Simulation summary

Compound  System  Theory  Remark  log10 θ_eq of the intact molecule at 250 °C, neglecting reactions
pristine Cu(111)  (1-ethyl-1,4-cyclohexadiene)(ethylbenzene)ruthenium adsorbed on a full inhibitor layer of 3-hexyne (bound by hexyne → C6H9* + ½ H2; 2.7 per nm²), 1.48 nm² surface unit cell, gas-phase pressure of 10 Pa  transition-state theory on r2SCAN+rVV10  not checked against measurements; with estimated vibrations  -9.1